Simulation summary

## monoclinic Cu2NiSiO5 in C2/c
r2SCAN+U results
modulus of rigidity: 39 GPa
Young's modulus (Y): 104 GPa